r2SCAN gives KGdPd6O8 [Pm-3, No. 200] a ρ_calc of 8.14 g/cc, a signed distance to the hull of all other phases (positive above) of -44 meV per atom, a crystal binding energy relative to isolated atoms of 4.50 eV/atom and a DOS at the Fermi level of 0.15 per eV per atom.

r2SCAN gives PdF2 [P-1, No. 2] a ρ_calc of 5.24 g/cc, a signed distance to the hull of all other phases (positive above) of 75 meV per atom and a crystal binding energy relative to isolated atoms of 3.29 eV/atom. As measured, PdF2 (phase not stated) has a density of 5.76 g/cm³ and a cohesive energy of 3.46 eV per atom (heats of formation).

PBE gives Ba3Al2Ge2 [Immm, No. 71] a ρ_calc of 4.49 g/cc, a signed distance to the hull of all other phases (positive above) of -24 meV per atom, a crystal binding energy relative to isolated atoms of 3.35 eV/atom and a DOS at the Fermi level of 0.43 per eV per atom.

rev-vdW-DF2 predicts that BaTeBr6 [R-3, No. 148] has a ρ_calc of 4.85 g/cc and a signed distance to the hull of all other phases (positive above) of 44 meV per atom.